CCSD(T)//ωB97X-D3(BJ) gives the gas-phase dissociative electron attachment e⁻ + GaMe2(nBu) → GaMe(nBu)⁻ + CH3 (remark: not checked against measurements) a 0 K thermochemical limit for the reaction of 2.14 eV.
rev-vdW-DF2 predicts that the band of the O-H stretch of OH bonded to Hf (the highest in wavenumber of 3 such; one mode per cell) at the reacting site before the step Hf-O-H* + SiH(NMe2)3 → Hf-O-SiH(NMe2)2* + HNMe2 (earlier: HfCl4 binds at O-H and loses Cl as HCl, then H2O replaces the grafted group's Cl with OH, releasing HCl (three times)) on α-cristobalite SiO2(101) with a single-silanol density of 4.9 nm⁻² (simulation cell of 1.6 nm²) (remark: not checked against measurements) has an IR intensity per cell with the field normal to the surface of 99 km/mol.